Simulation summary

Within PBE, Mo6InAs (space group Pm-3, No. 200) is found to have a density of states within about 0.2 eV of the Fermi level of 0.526 states/eV per atom.

Within r²SCAN+SOC, VW2SiGe5 (space group Cm, No. 8) is found to have a density of states within about 0.2 eV of the Fermi level of 0.328 states/eV per atom.

Ti3VSi4 (space group Pm, No. 6) was studied in r2SCAN, where its density of states within about 0.2 eV of the Fermi level equals 0.501 states/eV per atom.

Sr2HfSnSe6 (space group P4/mmm, No. 123) (2.5 GPa) was studied in rSCAN, where its density of states within about 0.2 eV of the Fermi level equals 0.278 states/eV per atom.